Computed values

According to rev-vdW-DF2, CH3NHC adsorbed on Ru(0001) has a shortest bond from adsorbate C to surface Ru of 1.99 Å, a shortest bond from adsorbate N to surface Ru of 2.28 Å, a longest C-N bond length within the adsorbate of 1.47 Å, a N-H bond length within the adsorbate of 1.02 Å and a C-H bond length within the adsorbate of 1.10 Å.